compound	symmetry	method	remark	cell volume per atom [Å³ per atom]
Hf4Mn2Fe3Co3	P-1	r²SCAN	doubtful	14.5
Hf2TaTiO8	C222	GGA-PBEsol	-	13.1